Calculated properties

formula & system & functional & remark & reaction enthalpy at 298 K [eV] \\
\hline
reaction Rh(hfac)(CO)2(g) + Zn(C2H5)2(g) → Rh(s) + Zn(C2H5)(hfac)(g) + 1/2 C2H4(g) + 1/2 C2H6(g) + 2 CO(g) & hfac: hexafluoroacetylacetonate & ωB97M(2) with measured sublimation enthalpies & the same calculation in ωB97M-V missed its lab check & -0.21 \\
reaction MoHCp(CO)3(g) + 1/4 CH3CH(CH3)OH(g) → Mo(s) + 1/4 CH3C(CH3)O(g) + 13/8 CH2CHCCH(g) + 3/2 CO2(g) & - & CCSD(T) with measured sublimation enthalpies & - & 2.43 \\
reaction IrCp(CO)2(g) + 29/4 O2(g) → Ir(s) + 7 CO2(g) + 5/2 H2O(g) & - & ωB97M(2) with measured sublimation enthalpies & the same calculation in ωB97M-V missed its lab check & -31.84 \\
the reaction Ru(acac)2(CO)2(g) + 18 N2O(g) → Ru(s) + 12 CO2(g) + 7 H2(g) + 18 N2(g) & acac: acetylacetonate & ωB97M(2) with measured sublimation enthalpies & the same calculation in ωB97M-V missed its lab check & -52.49 \\